Within PET-OMat-S (machine-learned potential), alpha-HgS is found to have a stiffness matrix element C44 of 9.44 GPa, a Hill-averaged Poisson ratio of 0.163, a speed of sound (longitudinal, polycrystalline) of 1.611 km/s, a transverse elastic wave velocity in the polycrystal of 1.022 km/s and a Debye temperature from elastic constants of 110.5 K. Experimentally, it has a C44 of 21.4 GPa (α (cinnabar), single crystal, constant electric field), a longitudinal speed of sound of 2.4 km/s (cinnabar) and a transverse speed of sound of 1.27 km/s (cinnabar). Experimentally, HgS (phase not stated) has a Debye temperature of 152 K (calorimetric, extrapolated to 0 K). TiMoTe₄ [P6̄m2, No. 187] ([11̄00] axis strained uniaxially by +2%) was studied in rev-vdW-DF2, where its calculated VBM–CBM gap equals 0.00 eV.